Compound & Symmetry & System & Functional & ion-clamped dielectric constant passed to AMSET \\
\hline
BaYCuS$_{3}$ & Cmcm, #63 & - & perturbation theory (r2SCAN) & 6.0 \\
LiMg2GaSe4 & Pmn21 & temperature: 900, bands: hse06, carriers: holes, doping: 19 & perturbation theory (r2SCAN) & 4.7 \\
spinel ZnSc$_{2}$O$_{4}$ & - & - & perturbation theory (r2SCAN) & 4.1 \\
antifluorite dimagnesium germanide & - & - & perturbation theory (r2SCAN) & 13.0 \\
La$_{4}$Bi$_{2}$O$_{9}$ & P1, #1 & - & perturbation theory (r2SCAN) & 4.1 \\
Ga$_{2}$GeSe & I$\bar{4}$2d, #122 & - & perturbation theory (r2SCAN) & 12.3 \\
chalcopyrite copper gallium ditelluride & - & - & perturbation theory (r2SCAN) & 11.6 \\
stillwellite-type BaBAsO$_{5}$ & - & - & perturbation theory (r2SCAN) & 2.9 \\